Calculated properties

HSE06 on r²SCAN geometries run on rearranged form of amorphous Al2O3 with F, then modified (O replaced by 2 F: 5.4 per nm²), recoil ejection of AlF from the surface, outward-normal kick to the whole AlF group incl. shared ligands, 1 Al-O, 3 Al-F and 1 F-Al bonds to the surface, Al 2.14 Å below the highest atom, 1.11 nm² cell, 0 K (remark: not checked against measurements; a learned potential made the glass) finished: unrelaxed removal energy of neutral AlF (all atoms fixed) = 13.69 eV
HSE06 on r²SCAN geometries run on Si(111), with one H on each top Si atom, then modified (added H: 10.4 per nm²), recoil ejection of H from the surface, kick along the outward normal to the H atom, which has 1 H-Si bond to the surface and is outermost, 1.15 nm² cell at 0 K (remark: the same calculation in r2SCAN missed its lab check on differences between elements' cohesive energies) finished: unrelaxed removal energy of neutral H (all atoms fixed) = 3.65 eV
r2SCAN run on pristine InP(110), recoil ejection of P from the surface, P bonded to 3 In atoms of the slab and 0.01 Å lower than the highest atom, initial velocity along the outward normal, 1.47 nm² supercell, T = 0 K (remark: not checked against measurements) finished: unrelaxed removal energy of neutral P (all atoms fixed) = 5.42 eV
PBEsol on r²SCAN geometries run on fluorinated (-111)-oriented surface of monoclinic-phase HfO2 with fluorine at 18.3 atoms per square nanometre, recoil ejection of O from the surface, kick 50° from the outward normal at a random open azimuth to the O atom with 3 O-Hf bonds to the surface, 1.84 Å below the highest atom, 1.31 nm² cell at 0 K (remark: not checked against measurements) finished: unrelaxed removal energy of neutral O (all atoms fixed) = 10.17 eV